Calculated properties

Formula & Space group & Method & High-frequency dielectric constant ε$_∞$ (r2SCAN) \\
\hline
Al$_2$GaInTe$_6$ & P1, No. 1 & r²SCAN & 7.82 \\
BeSi$_{30}$N$_{40}$ & Pm, No. 6 & r²SCAN & 4.17 \\
Ca$_4$Sr$_4$Ba$_4$H$_5$F$_{19}$ & P$\bar{4}$2m, No. 111 & r²SCAN & 2.43 \\
Ga$_4$InHg$_4$KSe$_6$S$_6$ & P1, No. 1 & r²SCAN & 6.48 \\
ordered AlAs$_{0.25}$P$_{0.75}$ & P6$_3$mc, No. 186 & r²SCAN & 7.59 \\
LuNaO$_2$ & R$\bar{3}$m, No. 166 & r²SCAN & 3.42 \\
RbLiZnS2 & I-4m2 & r²SCAN & 4.13 \\
ordered In$_{0.75}$Al$_{0.25}$As & P$\bar{4}$3m, No. 215 & r²SCAN & 10.96 \\
TlSnF3 & R3c & r²SCAN & 3.30 \\
Be$_2$BPN$_4$ & I$\bar{4}$, No. 82 & r²SCAN & 4.41 \\
Y$_2$Ca$_2$Te$_5$ & P$\bar{3}$m1, No. 164 & r²SCAN & 7.04 \\
Ca$_2$Ag$_2$Bi$_2$Ge$_2$O$_2$H$_2$S$_7$ & P2$_1$/m, No. 11 & r²SCAN & 10.66 \\